DFT results

crystal, space group, case, theory, remark, result
bilayer of a-Al2O3 on top of a-In3GaZn2O8, -, "O atom (bonded to 1 Ga at 1.83 Å, 1 Zn at 1.84 Å and 1 In at 2.16 Å; 3.7 Å from the defect's centre; 1.8 Å into the amorphous In3GaZn2O8 from the interface) at an In vacancy with added H (charge 0; 1.7 Å into the amorphous In3GaZn2O8 from the interface) in a stack", PBEsol ΔSCF on HSE06 geometries, atoms' shifts narrowly missed their lab check; one small model of the interface, O 1s core-level shift (CLS) referenced to the same atom in the defect-free cell -0.14 eV; initial-state contribution to the O 1s core-level shift relative to the same atom without the defect -0.15 eV; final-state relaxation contribution to the O 1s BE shift vs. the same atom with no defect 0.01 eV
bilayer of a-Al2O3 on top of a-SiO2, -, O atom (bonded to 3 Al at 1.83 to 1.86 Å; 2.4 Å from the defect's centre; 4.7 Å into the amorphous Al2O3 from the interface) at an O vacancy (charge 0; 3.7 Å into the amorphous Al2O3 from the interface) in a stack, PBEsol ΔSCF on HSE06 geometries, atoms' shifts narrowly missed their lab check; one small model of the interface, "ΔEB(O 1s) referenced to the average line position inside the a-Al2O3 layer without the defect -0.27 eV; oxygen 1s chemical shift excluding final-state screening, referred to the average photoemission line inside the amorphous Al2O3 film without the defect 0.07 eV; O 1s CLS, screening part (ref. mean line inside defect-free a-Al2O3) -0.34 eV"
amorphous gallium zinc oxide with an atomic Ga:Zn ratio of 2:1, -, "O atom (neighbours Ga at 1.92 Å (which has 5 O), Ga at 1.94 Å (3 O), Zn at 2.02 Å (4 O), Zn at 2.05 Å (4 O); 2.94 Å from the defect) at an O vacancy holding one H (charge +1; as H on metal; the missing O was bonded to 2 Ga and 2 Zn; nearest metals Ga at 2.2 Å, Zn at 2.4 Å, Ga at 2.4 Å, Zn at 2.6 Å and Ga at 3.5 Å)", r2SCAN ΔSCF, "not checked against measurements; a learned potential made the glass; without the cell's charged background, about 0.2 eV higher per unit of positive charge", O 1s core-level binding energy shift relative to the O average in the defect-free film 0.00 eV
monoclinic gallia, -, "Zr–vacancy defect pair (ZrGa–VGa), charge -2, on the Ga site with 4 O at 1.84 to 1.87 Å, atom: O with 3 Ga at 1.89 to 1.94 Å, 2.0 Å from the defect", PBEsol ΔSCF on r2SCAN geometries, such values missed their lab check, ΔEB(O 1s) relative to the same site in the perfect lattice -1.81 eV; O 1s core-level shift with respect to the site-averaged pristine bulk value -1.70 eV
"hydroxylated monoclinic HfO2(-111), with 2.3 terminal OH, 2.3 bridging OH and 2.3 H2O per nm²", -, "O atom (bonded to Mo, and to Hf of the surface) of intact adsorbed MoO2Cl2, coverage 0.76 per nm²", r2SCAN ΔSCF on r2SCAN+rVV10 geometries, not checked against measurements; a bond of the surface opens, "chemical shift ΔEb of the oxygen 1s binding energy relative to oxygen bonded to molybdenum in MoO2Cl2 vapour -2.66 eV; initial-state contribution to the O 1s core-level shift relative to O bonded to Mo in gas-phase MoO2Cl2 -1.13 eV; electronic relaxation part of the oxygen 1s XPS shift, referenced to O attached to Mo in MoO2Cl2 vapour -1.53 eV"
Si(001)–Si4O5N2 interface, -, O atom (bonded to 1 B at 1.37 Å and 1 Si at 1.66 Å with an angle of 144°; bonded to the added B; 5.4 Å into the amorphous Si4O5N2 from the interface) at a Si dangling bond (backed by two N and one O) with B in place of the Si (charge 0; 4.0 Å into the amorphous Si4O5N2 from the interface) in a stack, HSE06 ΔSCF, atoms' shifts narrowly missed their lab check; one small model of the interface, ΔEB(O 1s) referenced to the average line position inside the a-Si4O5N2 layer without the defect 0.35 eV
monoclinic zirconium oxide, -, "Ge–Ti defect pair (GeZr–TiZr), charge 0, atom: O with 1 Ge at 1.89 Å and 2 Zr at 2.20 to 2.23 Å, 1.9 Å from the defect", HSE06 ΔSCF on r2SCAN geometries, such values missed their lab check, ΔEB(O 1s) relative to the same site in the perfect lattice -0.13 eV; O 1s core-level shift with respect to the site-averaged pristine bulk value 0.12 eV
amorphous indium gallium zinc oxide with an atomic ratio of In:Ga:Zn = 2:3:1, -, "O atom (of a hydroxyl; neighbours Zn at 1.97 Å (which has 4 O), In at 2.14 Å (5 O), In at 2.55 Å (6 O); H at 0.974 Å; 0.97 Å from the defect) at interstitial H (charge +1; as a hydroxyl; nearest metals Zn at 2.3 Å, Ga at 2.6 Å, In at 2.6 Å, In at 2.7 Å and Ga at 2.9 Å)", HSE06 ΔSCF on r2SCAN geometries, "a learned potential made the glass; without the cell's charged background, about 0.2 eV higher per unit of positive charge", O 1s core-level binding energy shift relative to the O average in the defect-free film 1.54 eV
amorphous indium zinc oxide with an atomic In:Zn ratio of 1:2, -, "O atom (neighbours In at 2.19 Å (which has 6 O), In at 2.19 Å (6 O), In at 2.26 Å (6 O), In at 2.39 Å (6 O); 2.49 Å from the defect) at interstitial H (charge -1; as H on metal; nearest metals Zn at 1.6 Å, In at 1.9 Å, Zn at 2.1 Å, Zn at 2.6 Å and Zn at 3.2 Å)", HSE06 ΔSCF on r2SCAN geometries, "not checked against measurements; a learned potential made the glass; usually not the lowest form at this charge; without the cell's charged background, about 0.2 eV higher per unit of positive charge", O 1s core-level binding energy shift relative to the O average in the defect-free film -0.84 eV
bilayer of a-HfO2 on top of a-In3GaZn2O8, -, "O atom (bonded to 1 H at 1.01 Å, 1 Zn at 1.99 Å and 2 In at 2.21 to 2.29 Å; bonded to the added H; 4.0 Å into the amorphous In3GaZn2O8 from the interface) at interstitial H (charge +1; 3.2 Å into the amorphous In3GaZn2O8 from the interface) in a stack", HSE06 ΔSCF, atoms' shifts narrowly missed their lab check; one small model of the interface, O 1s core-level shift (CLS) referenced to the same atom in the defect-free cell 2.00 eV
SiO2-covered 4H-SiC(11-20), -, O atom (bonded to 1 C at 1.45 Å and 1 Si at 1.68 Å with an angle of 118°; 2.3 Å from the defect's centre; 0.5 Å into the amorphous SiO2 from the interface) at an O vacancy (charge 0; 0.6 Å into the amorphous SiO2 from the interface) in a stack, r2SCAN ΔSCF on HSE06 geometries, atoms' shifts narrowly missed their lab check; one small model of the interface, O 1s core-level shift (CLS) referenced to the same atom in the defect-free cell -0.14 eV
amorphous indium gallium zinc oxide with an atomic ratio of In:Ga:Zn = 1:4:1, -, "O atom (of a hydroxyl; neighbours Ga at 1.85 Å (which has 4 O), Ga at 2.10 Å (5 O), In at 2.37 Å (5 O); H at 1.014 Å; 1.01 Å from the defect) at interstitial H (charge -1; as a hydroxyl; nearest metals Ga at 2.2 Å, Ga at 2.7 Å, Ga at 2.7 Å, Ga at 2.8 Å and In at 3.0 Å)", HSE06 ΔSCF on r2SCAN geometries, "a learned potential made the glass; metals trap two of the electrons, and in HSE06 such forms are almost never as stable as charge +1; includes a lasting rearrangement of the glass; without the cell's charged background, about 0.2 eV higher per unit of positive charge", O 1s core-level binding energy shift relative to the O average in the defect-free film 0.50 eV
amorphous indium zinc oxide with an atomic In:Zn ratio of 5:1, -, "O atom (neighbours In at 2.09 Å (which has 5 O), In at 2.10 Å (5 O), In at 2.27 Å (6 O), In at 2.34 Å (5 O); 2.43 Å from the defect) at an O vacancy holding one H (charge -1; as H on metal; the missing O was bonded to 4 In; nearest metals In at 2.0 Å, In at 2.2 Å, In at 2.3 Å, In at 2.4 Å and Zn at 3.3 Å)", r2SCAN ΔSCF, "not checked against measurements; a learned potential made the glass; it may ionize in a larger cell; metals trap two of the electrons, and in HSE06 such forms are almost never as stable as charge +1; without the cell's charged background, about 0.2 eV higher per unit of positive charge", O 1s core-level binding energy shift relative to the O average in the defect-free film 0.04 eV
amorphous gallium zinc oxide with an atomic Ga:Zn ratio of 1:2, -, "O atom (neighbours Ga at 1.83 Å (which has 4 O), Zn at 2.03 Å (4 O), Zn at 2.03 Å (4 O), Zn at 2.11 Å (5 O)), quenched, defect-free, sample ID 3", HSE06 ΔSCF on r2SCAN geometries, not checked against measurements; a learned potential made the glass, O 1s core-level binding energy shift relative to the O average in the defect-free film 0.25 eV
amorphous In-Ga oxide (In:Ga = 2:1), -, "O atom (neighbours In at 2.09 Å (which has 4 O), In at 2.11 Å (6 O), In at 2.29 Å (5 O), In at 2.49 Å (7 O); 2.86 Å from the defect) at an O vacancy holding two H (charge 0; as two H on metals; the missing O was bonded to 2 In and 2 Ga; nearest metals In at 1.9 Å, Ga at 2.1 Å, In at 2.1 Å, Ga at 2.9 Å and Ga at 3.4 Å)", r2SCAN ΔSCF, not checked against measurements; a learned potential made the glass; includes a lasting rearrangement of the glass, O 1s core-level binding energy shift relative to the O average in the defect-free film -0.84 eV
hexagonal La2O3, P-3m1, "Si on La's site next to a vacancy of O, charge +1, on the O site with 4 La at 2.37 to 2.45 Å, atom: O with 1 Si at 1.74 Å and 3 La at 2.39 to 2.41 Å, 1.7 Å from the defect", r2SCAN ΔSCF, such values missed their lab check, ΔEB(O 1s) relative to the same site in the perfect lattice 1.02 eV; O 1s core-level shift with respect to the site-averaged pristine bulk value 1.15 eV; O 1s initial-state CLS vs. the equivalent site in defect-free bulk 0.66 eV; screening contribution to the O 1s binding-energy shift with respect to the corresponding site in the pristine crystal 0.36 eV
amorphous Al2O3 on amorphous InGaZnO4, -, "O atom (bonded to 1 H at 0.96 Å, 1 Zn at 2.01 Å and 2 In at 2.21 to 2.46 Å; bonded to the added H; 2.0 Å into the amorphous InGaZnO4 from the interface) at an O vacancy with added H (charge +3; 1.6 Å into the amorphous InGaZnO4 from the interface) in a stack", PBEsol ΔSCF on HSE06 geometries, atoms' shifts narrowly missed their lab check; one small model of the interface; includes a wider rearrangement of the stack; an unsure alignment; atoms move off their sites; the passivant doesn't stay bonded at the defect, "ΔEB(O 1s) referenced to the average line position inside the a-InGaZnO4 layer without the defect 2.58 eV; oxygen 1s chemical shift excluding final-state screening, referred to the average photoemission line inside the amorphous InGaZnO4 film without the defect 1.85 eV; O 1s CLS, screening part (ref. mean line inside defect-free a-InGaZnO4) 0.73 eV"
amorphous indium gallium zinc oxide with an atomic ratio of In:Ga:Zn = 5:1:3, -, "O atom (of a hydroxyl; neighbours In at 2.24 Å (which has 5 O), In at 2.25 Å (6 O), In at 2.26 Å (5 O); H at 1.023 Å; 1.02 Å from the defect) at an O vacancy holding two H (charge +2; as one H on metal and a hydroxyl; the missing O was bonded to 2 In and 2 Zn; nearest metals In at 1.9 Å, Zn at 2.1 Å, Zn at 2.2 Å, In at 2.6 Å and Zn at 3.7 Å)", LAK ΔSCF on r2SCAN geometries, "a learned potential made the glass; without the cell's charged background, about 0.2 eV higher per unit of positive charge", O 1s core-level binding energy shift relative to the O average in the defect-free film 1.24 eV
amorphous indium gallium zinc oxide with an atomic ratio of In:Ga:Zn = 5:1:6, -, "O atom (neighbours Zn at 1.95 Å (which has 4 O), Zn at 1.98 Å (4 O), In at 2.13 Å (5 O), Zn at 2.21 Å (4 O); 2.35 Å from the defect) at an O vacancy (charge +2; the missing O was bonded to 2 In and 2 Zn; nearest metals In at 2.2 Å, Zn at 2.5 Å, Zn at 2.5 Å, Zn at 2.9 Å and Zn at 3.2 Å)", HSE06 ΔSCF on r2SCAN geometries, "not checked against measurements; a learned potential made the glass; includes a lasting rearrangement of the glass; without the cell's charged background, about 0.2 eV higher per unit of positive charge", O 1s core-level binding energy shift relative to the O average in the defect-free film 0.94 eV
amorphous indium zinc oxide with an atomic In:Zn ratio of 1:1, -, "O atom (neighbours Zn at 1.88 Å (which has 4 O), In at 2.01 Å (4 O), In at 2.15 Å (6 O); 2.73 Å from the defect) at an O vacancy holding two H (charge 0; as two H on metals; the missing O was bonded to 3 In and 1 Zn; nearest metals Zn at 1.9 Å, In at 2.1 Å, In at 2.2 Å, In at 2.8 Å and In at 3.0 Å)", LAK ΔSCF on r2SCAN geometries, not checked against measurements; a learned potential made the glass, O 1s core-level binding energy shift relative to the O average in the defect-free film -0.02 eV
bilayer of a-HfO2 on top of a-In2O3, -, O atom (bonded to 2 In at 2.11 to 2.16 Å and 2 Hf at 2.20 to 2.25 Å; 2.4 Å from the defect's centre; 0.2 Å into the amorphous In2O3 from the interface) at an O vacancy (charge 0; 1.3 Å into the amorphous In2O3 from the interface) in a stack, HSE06 ΔSCF, atoms' shifts narrowly missed their lab check; one small model of the interface, O 1s core-level shift (CLS) referenced to the same atom in the defect-free cell 0.19 eV
amorphous indium zinc oxide with an atomic In:Zn ratio of 2:1, -, "O atom (neighbours In at 2.03 Å (which has 4 O), In at 2.05 Å (4 O), In at 2.17 Å (6 O); 2.59 Å from the defect) at an O vacancy (charge +2; the missing O was bonded to 4 In; nearest metals In at 2.4 Å, In at 2.5 Å, In at 2.5 Å, In at 2.7 Å and Zn at 3.5 Å)", HSE06 ΔSCF on r2SCAN geometries, "not checked against measurements; a learned potential made the glass; without the cell's charged background, about 0.2 eV higher per unit of positive charge", O 1s core-level binding energy shift relative to the O average in the defect-free film 0.27 eV
bilayer of a-Al2O3 on top of a-InGaZn4O7, -, "O atom (bonded to 1 H at 0.97 Å, 2 Al at 1.90 to 1.92 Å and 1 Zn at 2.22 Å; bonded to the added H; 0.4 Å into the amorphous Al2O3 from the interface) at N on O's site with added H (charge +5; spin moment 1 μB; 1.1 Å into the amorphous InGaZn4O7 from the interface) in a stack", r2SCAN ΔSCF on HSE06 geometries, atoms' shifts narrowly missed their lab check; one small model of the interface; the mean of any spin-split line; includes a wider rearrangement of the stack; atoms move off their sites, O 1s core-level shift (CLS) referenced to the same atom in the defect-free cell 2.71 eV
amorphous indium gallium zinc oxide with an atomic ratio of In:Ga:Zn = 3:1:1, -, "O atom (of a hydroxyl; neighbours Zn at 2.10 Å (which has 5 O), In at 2.21 Å (4 O), In at 2.30 Å (6 O); H at 0.968 Å; 0.97 Å from the defect) at interstitial H (charge -1; as a hydroxyl; nearest metals Zn at 2.4 Å, Zn at 2.7 Å, In at 2.7 Å, In at 2.9 Å and In at 2.9 Å)", r2SCAN ΔSCF, "a learned potential made the glass; metals trap two of the electrons, and in HSE06 such forms are almost never as stable as charge +1; includes a lasting rearrangement of the glass; without the cell's charged background, about 0.2 eV higher per unit of positive charge", O 1s core-level binding energy shift relative to the O average in the defect-free film 1.71 eV
amorphous gallium zinc oxide with an atomic Ga:Zn ratio of 1:1, -, "O atom (neighbours Ga at 1.85 Å (which has 5 O), Ga at 1.97 Å (5 O), Zn at 2.00 Å (5 O)), quenched, defect-free, sample ID 5", HSE06 ΔSCF on r2SCAN geometries, not checked against measurements; a learned potential made the glass, O 1s core-level binding energy shift relative to the O average in the defect-free film -0.78 eV
amorphous indium gallium zinc oxide with an atomic ratio of In:Ga:Zn = 1:2:1, -, "O atom (of a hydroxyl; neighbours In at 2.16 Å (which has 5 O), In at 2.24 Å (5 O), In at 2.65 Å (5 O); H at 0.974 Å; 0.97 Å from the defect) at an O vacancy holding two H (charge +2; as one H on metal and a hydroxyl; the missing O was bonded to 2 In, 1 Ga and 1 Zn; nearest metals Zn at 2.0 Å, In at 2.2 Å, In at 2.3 Å, Ga at 2.5 Å and In at 3.4 Å)", LAK ΔSCF on r2SCAN geometries, "a learned potential made the glass; without the cell's charged background, about 0.2 eV higher per unit of positive charge", O 1s core-level binding energy shift relative to the O average in the defect-free film 2.04 eV
amorphous indium gallium zinc oxide with an atomic ratio of In:Ga:Zn = 1:1:2, -, O atom (of those within 4 Å) whose 1s level changes most at an O vacancy holding one H (charge +1), LAK ΔSCF on r2SCAN geometries, "not checked against measurements; a learned potential made the glass; without the cell's charged background, about 0.2 eV higher per unit of positive charge; some sites include a lasting rearrangement of the glass", "mean shift in O 1s core-electron binding energy (ΔCEBE) across the 5 sites whose first coordination shell is 1 In, 1 Ga and 2 Zn, measured from the O average in the defect-free film 0.39 eV"
pristine platinum (111) substrate, -, "O atom (bonded to H and C) of intact adsorbed acetic acid, coverage 0.94 × 10¹⁴ cm⁻²", PBEsol ΔSCF on r2SCAN+rVV10 geometries, not checked against measurements, "O 1s BE shift (adsorbate-free surface WF added, ref. O bound to H and C in AcOH gas) -1.39 eV"
amorphous In-Ga-Zn oxide (In:Ga:Zn = 10:1:1), -, "O atom (of a hydroxyl; neighbours In at 2.17 Å (which has 6 O), In at 2.27 Å (5 O), Zn at 2.34 Å (5 O); H at 0.986 Å; 0.99 Å from the defect) at interstitial H (charge -1; as a hydroxyl; nearest metals Ga at 2.4 Å, In at 2.6 Å, In at 2.7 Å, In at 2.7 Å and In at 3.2 Å)", r2SCAN ΔSCF, "a learned potential made the glass; metals trap two of the electrons, and in HSE06 such forms are almost never as stable as charge +1; includes a lasting rearrangement of the glass; without the cell's charged background, about 0.2 eV higher per unit of positive charge", O 1s core-level binding energy shift relative to the O average in the defect-free film 1.03 eV
amorphous HfO2 on amorphous InGa3Zn2O8, -, O atom (bonded to 1 Ga at 1.82 Å and 2 Zn at 1.84 to 1.93 Å; 4.4 Å from the defect's centre; 1.3 Å into the amorphous InGa3Zn2O8 from the interface) at an O vacancy with added N (charge -1; 1.0 Å into the amorphous HfO2 from the interface) in a stack, HSE06 ΔSCF, atoms' shifts narrowly missed their lab check; one small model of the interface, ΔEB(O 1s) referenced to the average line position inside the a-InGa3Zn2O8 layer without the defect -1.20 eV
amorphous In-Ga-Zn oxide (In:Ga:Zn = 2:1:1), -, "O atom (of a hydroxyl; neighbours In at 2.18 Å (which has 5 O), In at 2.30 Å (6 O), In at 2.31 Å (5 O); H at 0.973 Å; 0.97 Å from the defect) at an O vacancy holding two H (charge +2; as one H on metal and a hydroxyl; the missing O was bonded to 1 In, 2 Ga and 1 Zn; nearest metals Ga at 1.7 Å, Zn at 2.0 Å, In at 2.2 Å, Ga at 2.9 Å and In at 3.8 Å)", r2SCAN ΔSCF, "a learned potential made the glass; without the cell's charged background, about 0.2 eV higher per unit of positive charge", O 1s core-level binding energy shift relative to the O average in the defect-free film 1.59 eV
SiO2/strained-Si0.75Ge0.25(001) (in-plane lattice constant of Si), -, O atom (bonded to 1 H at 1.05 Å and 2 Si at 1.72 to 1.73 Å; bonded to the added H; 4.2 Å into the amorphous SiO2 from the interface) at interstitial H (charge +1; 4.8 Å into the amorphous SiO2 from the interface) in a stack, HSE06 ΔSCF, atoms' shifts narrowly missed their lab check; one small model of the interface; the alloy is an ordered stand-in, ΔEB(O 1s) referenced to the average line position inside the a-SiO2 layer without the defect 2.92 eV